First-principles data

PET-OMAD-S (machine-learned potential) predicts that Ti4Al2CN (#164) has a volume of 13.2 A^3/atom.

rigid-ion Morse (force field) gives Ba2TiSnO6 (#123) (+2% equibiaxial strain in (001)) a volume of 13.8 A^3/atom.

r2SCAN+D3(BJ)-ATM+SOC gives HfZrMo4 (#216) a volume of 18.0 A^3/atom.

GFN1-xTB (tight binding) gives Ga2PAs (#31) a volume of 23.2 A^3/atom.